Calculations on MnCo4Al3 in Pmmm (j: 0.6, double counting: fixed, bands: r2scan, kelvin: 600) with r2SCAN+DMFT at 600 K with J = 0.6 eV and a fixed double counting, paramagnetic yield a paramagnet's gap by DMFT of 0.0 eV, a paramagnet's largest lasting local moment along one axis by DMFT of 2.96 μB and a largest instantaneous local moment along one axis by DMFT of 3.243 μB.
With DFT (r2SCAN), we obtain for Fe5Co in Cmmm a net magnetic moment of 2.5 μB per atom.
Calculations on Mg6Al7 in R-3m with DFT (r2SCAN) yield a formation energy of 0.0 eV per atom.
With DFT (r2SCAN), we obtain for Ta4NbGeB2 in I4/mcm a shear modulus of 165 GPa and a Young's modulus of 405 GPa.